DFT results

Task: estimate the MACE-MPA-0 (machine-learned potential) result for MgCu5O6 [P3m1] (remark: without LO-TO splitting).
Answer: highest optical phonon frequency at Γ 540 1/cm

Task: estimate the MACE-MPA-0 (machine-learned potential) result for BiFeO2S [P4mm] (remark: not the ground state).
Answer: elastic tensor component C44 23.25 GPa, isotropic Poisson ratio (VRH) 0.347, polycrystalline longitudinal elastic wave velocity v_l 5.041 km s⁻¹, transverse wave speed c_T in a polycrystalline solid 2.442 km s⁻¹ and Debye temperature (elastic) 319.1 K

Task: estimate the DFT (PBEsol) result for AlBiLaO6Sc [I-4].
Answer: volume 11.8 Å³ per atom

Task: estimate the DFT-LDA result for O6TeW [P4/mmm] (pressurized to 5 GPa).
Answer: near-Fermi-level density of states (DOS, window half-width ≈ 0.2 eV) 0.029 states/eV per atom

Task: estimate the mBJ result for BaO6SrZr2 [Cmcm] (-1.6% (001) biaxial strain).
Answer: m_e* 0.67 m₀

Q: What does WC give for AlInO3 [P6_3/mmc]?
A: The volume is 10.9 Å³ per atom.

Task: estimate the DFT (PBEsol) result for cubic boron antimonide (remark: without LO-TO splitting).
Answer: highest optical phonon frequency at Γ 594 1/cm

Task: estimate the r2SCAN+D3(BJ) result for AlPSe4 [I222].
Answer: density 3.709 g/cm³, average nearest-neighbour interatomic distance 2.246 Å, unit-cell edge length a 5.951 Å, lattice parameter b 5.977 Å, c-axis lattice parameter 9.411 Å and average of the 2 shortest interatomic distances from the Se site 2.304 Å

Task: estimate the DFT (PBE) result for Mo3ReS8 [Imm2] (pressurized to 1 GPa).
Answer: theoretical E_gap 0.00 eV

Q: What does DFT (PBEsol) give for CMoSZr [P6_3mc] (P3m1 configuration, 100% heteroatomic pairs)?
A: The density is 7.008 g/cm³ and the average nearest-neighbour interatomic distance is 2.294 Å.

Q: What does HSE06@PBE give for O4SiSn [I4_1md] (biaxially strained by +2.4% in the (001) plane, cell otherwise fixed)?
A: The theoretical minimum direct band gap is 3.979 eV.

Task: estimate the DFT (PBEsol) result for AlNbO6Ti [P4_2nm] (uniaxially strained by +1% along [110]).
Answer: avg. transverse strain ε_T -0.131 %